First-principles data

According to all-electron r2SCAN ΔSCF on r2SCAN+rVV10 geometries, a W atom (bonded to O and 4 Cl) of gaseous tetrachlorooxotungsten (WOCl4) (isolated molecule) (remark: its lab check passed, but lacked some of these elements; less sure for a transition metal in a compound) has a W 4f7/2 CLS relative to W coordinated to 6 F in an isolated WF6 molecule of -2.93 eV.